With r²SCAN, we obtain for Cl interface diffusion at the Rh(111) ∥ β-Si$_{3}$N$_{4}$(0001) CSL interface (surface cell ratio 25:3, misorientation 30°, ε1 = 2% and ε2 = 2% in Si$_{3}$N$_{4}$) (remark: this method missed its lab check; an idealized interface) an activation energy Q for diffusion parallel to [$\bar{1}$01], incl. any defect formation of 3.22 eV, an activation energy Q for diffusion parallel to [1$\bar{2}$1], incl. any defect formation of 3.22 eV, an activation energy in the easiest direction minus the bulk value of 0.49 eV and a Q$_{gb}$ − Q$_{v}$ + E$_{seg}$ (minimum over directions, E$_{seg}$ < 0 for segregation) of -1.96 eV.
Calculations on an O atom (bonded to 3 In at 2.02 to 2.10 Å) in a-InZnO (In:Zn = 5:1) (defect-free, melt-quenched sample 4) with r²SCAN with semicore states (remark: such values missed their lab check; a learned potential made the glass) yield a NQCC C_Q for ¹⁷O of 4.94 MHz.
Calculations on Cl_i in a-In-Ga-O (In:Ga = 1:2) (E$_{F}$ at the CBM, referenced to ½Cl$_{2}$) with DD-PBE0 (remark: a learned potential made the glass; not checked against measurements) yield a standard deviation of the defect formation energy across sites (q = -1) of 0.13 eV.
Calculations on Cl-covered In$_{0.5}$Ga$_{0.5}$As(110) at a coverage of 1.4 Cl atoms/nm², starting from the clean surface (surface area of 1.46 nm² per cell) with RPBE//r²SCAN+rVV10 (remark: a rebuilt layer, which a real surface needn't reach; r2SCAN+rVV10 missed its lab check on level shifts; the alloy is an ordered stand-in) yield a change in vacuum level on surface modification, aligned to the potential in the slab interior of 0.30 eV.
With HSE06, we obtain for silver substituting for molybdenum (Ag$_\text{Mo}$) in 3R-molybdenum disulfide (remark: less sure for a partly filled d or f shell; a charge may not be stable; a lower state may be missing) a double acceptor level (-/2-) above E$_{v}$ of 1.04 eV and a double acceptor level (-/2-) below E$_{c}$ of 0.26 eV.
Calculations on rutile TiO2 with 2 La for Ti and 1 O vacancy in 16 formula units (lowest arrangement found, stress-free, space group P1, the ideal rutile cell's axes a ≤ b, single domain at 0 K and fixed strain) with r²SCAN+rVV10 with PBEsol's Born charges and ε∞ (remark: this method missed its lab check; the rutile cell is partly reconstructed; the rutile cell can't hold a distortion that may lower it; another form of the cell is lower in this method; the cell is polar, so this may be a frozen ferroelectric's response; undoped rutile TiO2 comes out much too soft) yield an avg. static dielectric constant κ of 69.5 and an a-axis static dielectric constant of 68.1.
Calculations on the reaction Al(CH3CH(CH2)CH3)I2* → Al(CH3CH(CH2)CH3)I* + I* on Al-terminated D023-ZrAl3(110) with rev-vdW-DF2 (remark: this method missed its lab check; no saddle was found on the path; a reactant or product has no intact minimum) yield a barrier along the proposed path, relative to the gas-phase reactant of -2.29 eV.
Calculations on an O atom (bonded to 1 Ga and 3 Zn; 2.62 Å from the defect) at an O vacancy (charge 0; the missing O was bonded to 2 Ga and 1 Zn; nearest metals Ga at 1.3 Å, Ga at 1.5 Å, Zn at 2.6 Å, Zn at 3.1 Å and Zn at 3.1 Å) in a-GaZnO (Ga:Zn = 1:5) with HSE06 on r²SCAN geometries (remark: such values missed their lab check; a learned potential made the glass) yield a NQCC C_Q for ¹⁷O of 2.97 MHz.
With CCSD(T)//PBE0-D3(BJ), we obtain for the gas-phase reaction TiCl3(OAc) → TiCl3 + OAc (remark: not checked against measurements; the program warned about an electronic state) a BDE at 298 K of 406.7 kJ/mol.
Calculations on the band of the O-H stretch of OH bonded to Al (the lower in wavenumber of 2 such; one mode per cell) at the reacting site before the step O-H* + HfCl4 → O-HfCl3* + HCl on amorphous Al$_{2}$O$_{3}$ surface carrying 7.2 × 10¹⁴ OH/cm² (in-plane cell area of 1.1 nm²) with rev-vdW-DF2 (remark: one small patch, and a learned potential made the glass; other bonds also changed, which the equation doesn't show) yield an average length of the bonds undergoing the stretching vibration of 0.969 Å.
With LAK on r²SCAN geometries, we obtain for an O atom (bonded to 2 Ga and 2 Zn; 3.67 Å from the defect) at interstitial H (charge -1; as a hydroxyl; nearest metals Ga at 2.4 Å, Ga at 2.6 Å, Zn at 2.6 Å, Ga at 2.7 Å and Zn at 2.9 Å) in a-GaZnO (Ga:Zn = 5:1) (remark: such values missed their lab check; a learned potential made the glass; metals trap two of the electrons; includes a lasting rearrangement of the glass) a NQCC C_Q for ¹⁷O of -3.01 MHz.
With r²SCAN+rVV10, we obtain for the ligand transfer O* + POCl3 → O-POCl2* + Cl*, which hands Cl to a top In atom (originally bonded to 5 O) on bare bixbyite In$_{2}$O$_{3}$(111) surface (surface area of 1.78 nm² per cell) (remark: not checked against measurements; the ligand ends on another atom) an activation barrier from the start of the path of 0.31 eV, a transition-state energy vs. reactants at infinite separation of -0.79 eV, an activation energy of the reverse reaction of 2.37 eV and an effective barrier, defined as the largest rise from any state to a later state of 0.31 eV.